Calculated properties

Calculations on Ta impurity in Al3Ru2 (space group I4/mmm, no. 139) (chemical potentials bounded by the elemental phases or spontaneous vacancy formation, competing compounds not considered) with PBEsol on r²SCAN geometries (remark: the same calculation in r2SCAN missed its lab check; this route is in doubt) yield an equilibrium activation energy Q for diffusion via Ru vacancies in the Ru-rich limit, measured from its lowest-energy site of 8.53 eV, a Ru-rich equilibrium activation enthalpy of diffusion via V_Al, with its most stable site as the zero of energy of 3.37 eV, an Al-rich equilibrium activation enthalpy of diffusion via V_Ru, with its most stable site as the zero of energy of 4.05 eV and an equilibrium activation energy Q for diffusion via Al vacancies in the Al-rich limit, measured from its lowest-energy site of 4.49 eV.